First-principles data

compound  symmetry  system  functional  remark  ¹⁷O principal hyperfine coupling constant (smallest in magnitude) [MHz]  ¹⁷O principal hyperfine coupling constant (middle by magnitude) [MHz]  principal component of A(¹⁷O) with the largest absolute value [MHz]  core-polarization contribution to the ¹⁷O isotropic hyperfine coupling constant [MHz]
theta-Al2O3  No. 12  silicon–hydrogen defect pair (Si_Al–H_i), charge +1, spin 1/2, on the Al site with 4 O at a mean 1.77 Å, about C1 symmetry, nucleus: O with 3 Al at 1.76 to 1.86 Å, 2.27 Å from the atom with the most spin  DFT-HSE06  this charge is never the stable one  -22.7  -22.7  -38.8  3.71
monoclinic HfO2  -  fluorine–lutetium defect pair (F_O–Lu_Hf), charge +1, spin 1/2, on the O site with 3 Hf at a mean 2.08 Å, about C1 symmetry, nucleus: O with 3 Hf at 2.04 to 2.16 Å, 2.83 Å from the atom with the most spin  DFT-HSE06  -  0.48  0.79  -18.8  5.38
monoclinic ZrO2  -  calcium–titanium defect pair (Ca_Zr–Ti_Zr), charge -1, spin 1/2, about C1 symmetry, nucleus: O with 3 Zr at 2.16 to 2.20 Å and 1 O at 2.17 Å, with the most spin  DFT-HSE06  this charge is never the stable one  24.7  25.5  -256  80.8
HfSiO4  I41/amd  N on O's site next to Y on Hf's site, charge 0, spin 1, about Cs symmetry, nucleus: O with 1 Si at 1.60 Å and 2 Hf at 2.12 to 2.27 Å, 2.7 Å from the atom with the most spin, mean of 2 alike  DFT-HSE06  -  0.83  1.27  -7.85  2.38
bixbyite Y2O3  -  silicon–zirconium defect pair (Si_Y–Zr_Y), charge +1, spin 1/2, on the Y site with 6 O at a mean 2.28 Å and the Y site with 6 O at a mean 2.28 Å, about C1 symmetry, nucleus: O with 1 Zr at 2.14 Å and 3 Y at 2.29 to 2.36 Å, 2.14 Å from the atom with the most spin  DFT-HSE06  this charge is never the stable one  -6.89  -7.02  -14.8  1.40
anatase TiO2  I41/amd  Mg on Ti's site next to interstitial H, charge 0, spin 1/2, about Cs symmetry, nucleus: O with 2 Ti at 2.06 Å and 1 Mg at 2.18 Å, with the most spin  DFT-HSE06  this charge is never the stable one  80.7  82.6  -310  112
Mg1 O1  -  vanadium incorporated on the magnesium sublattice, charge +2, spin 1/2, about D4h symmetry, nucleus: O with 1 V at 1.90 Å and 5 Mg at 2.16 to 2.37 Å, 1.9 Å from the atom with the most spin, mean of 2 alike  DFT-HSE06  -  2.28  2.91  2.91  -3.93
alpha-quartz SiO2  -  sulfur–vacancy defect pair (S_O–V_Si), charge -1, spin 1/2, about C1 symmetry, nucleus: O with 1 Si at 1.58 Å, 2.22 Å from the atom with the most spin  DFT-HSE06  this charge is never the stable one  -90.4  -91.2  -229  37.6
Hf1 O4 Zr1  No. 7  lanthanum–yttrium defect pair (La_Zr–Y_Zr), polar orthorhombic phase, Hf and Zr in alternate (001) planes, charge -1, spin 1/2, about C1 symmetry, nucleus: O with 1 Zr at 2.12 Å, 2 Hf at 2.13 to 2.24 Å and 1 La at 2.44 Å, 4.64 Å from the atom with the most spin  DFT-HSE06  this charge is never the stable one  -0.91  -0.92  -9.62  2.41
wurtzite ZnO  P63mc  Ru on Zn's site, charge 0, spin 2, about Cs symmetry, nucleus: O with 4 Zn at 1.96 to 1.98 Å, 5.0 Å from the atom with the most spin, mean of 4 alike  DFT-HSE06  -  -0.61  -0.64  -1.09  0.05
argutite (GeO2)  -  aluminum–aluminum defect pair (Al_Ge–Al_Ge), charge 0, spin 1, about Cs symmetry, nucleus: O with 2 Ge at 1.88 Å and 1 Al at 1.89 Å, 2.65 Å from the atom with the most spin, mean of 2 alike  DFT-HSE06  -  0.59  -2.11  -10.9  3.65
bixbyite In2O3  No. 206  tungsten–vacancy defect pair (W_In–V_In), charge +1, spin 1/2, on the In site with 6 O at a mean 2.18 Å and the In site with 6 O at a mean 2.19 Å, about C1 symmetry, nucleus: O with 4 In at 2.16 to 2.22 Å, 2.66 Å from the atom with the most spin  DFT-HSE06  this charge is never the stable one  3.29  3.62  -27.6  8.58